Calculated properties

ordered Ba₀.₈Ca₀.₂Te (#166), with the lattice vectors of Ba₄SrTe₅
functional: DFT (r2SCAN)
mean distance to the nearest neighbour: 3.477 Å
mean distance from the Ca site to its 6 nearest neighbours: 3.332 Å

Ag1 Al1 Y1 (#189), with the lattice vectors of YCuAl
functional: DFT (r2SCAN)
mean distance to the nearest neighbour: 2.734 Å
mean distance from the Ag site to its first shell of neighbours: 2.787 Å

Mo1 Si2 V1 (#10), with the lattice vectors of TiVSi₂
functional: DFT (r2SCAN)
mean distance to the nearest neighbour: 2.521 Å
mean distance from the Mo site to its 12 nearest neighbours: 2.726 Å

Hf2 N3 Zr2 (#139), with the lattice vectors of Hf₂Nb₂N₃
functional: DFT (r2SCAN)
mean distance to the nearest neighbour: 2.161 Å
mean distance from the Zr site to its 4 nearest neighbours: 2.215 Å

Ge4 S1 Se4 Sn1 (#160), -3% strain along the [0001] axis, no transverse cell relaxation
functional: DFT (r2SCAN)
mean distance to the nearest neighbour: 2.644 Å
shortest distance from Se to its first shell of neighbours: 2.634 Å
longest distance from Se to its first shell of neighbours: 3.100 Å

Ti1 V4 W1 (#216), biaxially strained by +2% in the (001) plane, cell otherwise fixed
functional: DFT (r2SCAN)
mean distance to the nearest neighbour: 2.632 Å
shortest distance from Ti to its first shell of neighbours: 2.934 Å
longest distance from Ti to its first shell of neighbours: 3.071 Å

rock-salt PbSe, strained +3.6% in shear between [001] and [110]
functional: hybrid DFT (HSE06)
mean distance to the nearest neighbour: 3.086 Å
shortest distance from Se to its first shell of neighbours: 3.086 Å
longest distance from Se to its first shell of neighbours: 3.086 Å

RhAl3 (Cmcm), on the lattice of AgAl3
functional: DFT (r2SCAN)
mean distance to the nearest neighbour: 2.717 Å
mean distance from the Rh site to its 12 nearest neighbours: 2.842 Å